DFT results

compound, space group, system, functional, remark, result
CaNiRuGe2, I-4m2, "(100) surface, 8.0 Å film", optB86b-vdW, -, theoretical band gap 0.00 eV
tetragonal Ge₂Si, I4₁/amd, "neutral Si-site vacancy (VSi), 30-atom cell, Ge-rich", optB86b-vdW, doubtful: it includes the strain energy of another functional's geometry, formation enthalpy 2.51 eV